When pyrite-type NiS2 (Pa-3) is calculated with PBEsol (remark: doubtful), the shortest distance between two atoms is 2.098 Å.
We ran PBEsol on ScAl2In3N6 (C2/m) and found that its shortest distance between two atoms is 2.100 Å.
We ran PBE on InSbTe₃ (Cc, no. 9) and found that its shortest distance between two atoms is 2.822 Å.
When BiGaO3 (C2/m) is calculated with PBE, the shortest distance between two atoms is 1.935 Å.
We ran PBE on VWSi₄ (C2/m, no. 12) and found that its shortest distance between two atoms is 2.570 Å.
When YSc₄N₅ (C2/m, no. 12) is calculated with PBE, the shortest distance between two atoms is 2.200 Å.
When Pd₇Ga₃ (C2/m, no. 12) is calculated with PBE, the shortest distance between two atoms is 2.549 Å.
When RbBSe₃ (P2₁/c, no. 14) is calculated with PBEsol, the shortest distance between two atoms is 2.038 Å.
When IrCS₄ (P2₁/c, no. 14) is calculated with PBEsol, the shortest distance between two atoms is 1.569 Å.
When LaAsO₃ (P2₁/m, no. 11) is calculated with PBE, the shortest distance between two atoms is 1.803 Å.
When ordered Zr₀.₅Ti₀.₅O₂ (P2₁, no. 4) is calculated with PBE, the shortest distance between two atoms is 1.862 Å.
We ran PBEsol on Pt6STe5 (Cm) and found that its shortest distance between two atoms is 2.342 Å.